Computed values

Task: estimate the DFT (r2SCAN) result for Cr on Si's site at the perfect 60° dislocation in Si (Fd-3m) (Burgers vector 1/2⟨110⟩, line along ⟨110⟩, glide plane (111), core structure: glide set, with a 5/7 ring and its core atoms paired along the line, one defect per 15.4 Å of line).
Answer: shortest interatomic distance from Cr in the bulk crystal (charge state 0) 2.41 Å, Löwdin atomic charge on Cr in the bulk (q = 0) 0.72 e, Hirshfeld μ(Cr), bulk site, charge state 0 2.75 Bohr magnetons and V_rel in bulk (charge state 0) 3.4 Å3

Task: estimate the DFT (r2SCAN) result for substitutional Cr on the Ga site at the Ga core of a Lomer dislocation in GaAs (F-43m) (Burgers vector 1/2⟨110⟩, line along ⟨110⟩, glide plane (001), core structure: 5/7 ring, one defect per 16.0 Å of line) (remark: the crystal between the cell's cores is strongly sheared).
Answer: shortest interatomic distance from Cr in the bulk crystal (charge state -1) 2.46 Å, Löwdin atomic charge on Cr in the bulk (q = -1) 0.86 e and Hirshfeld μ(Cr), bulk site, charge state -1 3.57 Bohr magnetons